DFT results

Ca2Pt3Sn5 in Cmc21, No. 36, 119Sn Mössbauer spectrum by r2SCAN → mean IS (vs. CaSnO3 or SnO2) 1.94 mm/s
Co14IrNi in P4/mmm, No. 123 by r2SCAN → magnetization 1.82 T, spin polarization of the density of states at the Fermi level -61 %
MgO8V4 in Pm, No. 6 by r2SCAN+U → nearest-neighbour bond length d(V–O) 1.80 Å, nearest-neighbour bond length d(Mg–O) 1.93 Å
NbSn2Ta5 in P-4m2, No. 115, 119Sn Mössbauer spectrum by r2SCAN → isomer shift (IS) at the Sn site relative to CaSnO3 or SnO2 1.27 mm/s, QS(Sn) 0.09 mm/s, principal EFG component Vzz at the Sn site -1.04 ×10²¹ V/m², (Vxx − Vyy)/Vzz at the Sn site 0.09
Ag3FO in C2/m, No. 12 by r2SCAN → V/N 15 Å³ per atom
CuMnTeSe in R3m by r2SCAN+rVV10 → N(EF) 0.45 per eV per atom
CdSc5Zn4 in P4/mmm, No. 123 by r2SCAN → bare Drude plasma energy 3.98 eV, lowest bare plasma energy over all polarisations 3.56 eV, lowest plasmon frequency 13.09 eV, percentage of solar radiation absorbed by an opaque slab 48 %, luminous transmittance T_lum for a 10 nm thin film 29 %, hyperbolic bandwidth 0.00 eV
AcN3NaNb in C2/c, No. 15 by r2SCAN → 6d orbital population per Ac atom (occupied states) 1.3, occupied Ac 6d band center relative to the valence band maximum -2.37 eV, 5f orbital population per Ac atom (occupied states) 0.4, occupied Ac 5f band center relative to the valence band maximum -1.81 eV, 4d orbital population per Nb atom (occupied states) 2.9, occupied Nb 4d band center relative to the valence band maximum -3.28 eV